Formula  Symmetry  Theory  Result
monoclinic InPdSr<sub>2</sub>O<sub>6</sub>  P2<sub>1</sub>/c  r²SCAN  average atomic basin volume of strontium from Bader analysis 15.9 Å3; average atomic basin volume of palladium from Bader analysis 10.4 Å3; average atomic basin volume of indium from Bader analysis 11.0 Å3; average atomic basin volume of oxygen from Bader analysis 13.0 Å3
monoclinic Ga<sub>8</sub>Pd<sub>2</sub>Ni  C2/m  r²SCAN  average atomic basin volume of nickel from Bader analysis 13.9 Å3; average atomic basin volume of palladium from Bader analysis 18.9 Å3; average atomic basin volume of gallium from Bader analysis 15.4 Å3
C17H15BrO  C2  r2SCAN+rVV10  average atomic basin volume of carbon from Bader analysis 10.2 Å3; average atomic basin volume of hydrogen from Bader analysis 6.6 Å3; average atomic basin volume of oxygen from Bader analysis 17.8 Å3; average atomic basin volume of bromine from Bader analysis 35.6 Å3
monoclinic GaMo<sub>8</sub>Nb<sub>2</sub>  C2/m  r²SCAN  average atomic basin volume of niobium from Bader analysis 14.8 Å3; average atomic basin volume of molybdenum from Bader analysis 16.4 Å3; average atomic basin volume of gallium from Bader analysis 14.7 Å3
monoclinic Ni<sub>2</sub>LiP<sub>3</sub>O<sub>10</sub>  P2<sub>1</sub>/m  r2SCAN+U  average atomic basin volume of lithium from Bader analysis 3.5 Å3; average atomic basin volume of nickel from Bader analysis 9.0 Å3; average atomic basin volume of phosphorus from Bader analysis 2.8 Å3; average atomic basin volume of oxygen from Bader analysis 14.0 Å3
tetragonal MgLa<sub>3</sub>  P4/mmm  r²SCAN  average atomic basin volume of lanthanum from Bader analysis 35.8 Å3; average atomic basin volume of magnesium from Bader analysis 29.8 Å3
cubic Zr<sub>6</sub>NiCl<sub>15</sub>  Im-3m  r²SCAN  average atomic basin volume of nickel from Bader analysis 21.4 Å3; average atomic basin volume of zirconium from Bader analysis 13.2 Å3; average atomic basin volume of chlorine from Bader analysis 29.4 Å3
LaCuSe2  P21/c  r2SCAN+rVV10  average atomic basin volume of lanthanum from Bader analysis 21.9 Å3; average atomic basin volume of copper from Bader analysis 14.3 Å3; average atomic basin volume of selenium from Bader analysis 28.8 Å3